Computed values

Al2CS (I-42d), S vacancy / r2SCAN with HSE06 band edges (remark: further charges may be stable) / unpaired electrons (charge +2) 0.00 / unpaired electrons (charge +1) 1 / unpaired electrons (charge 0) 0.00
Zn3TeS2 (Cc, No. 9), Li on the Zn site (Li_Zn), crystallographic site 4a located at 0.04, 0.24, 0.5 / r2SCAN with HSE06 band edges (remark: further charges may be stable) / unpaired electrons (charge 0) 1 / unpaired electrons (charge -1) 0.00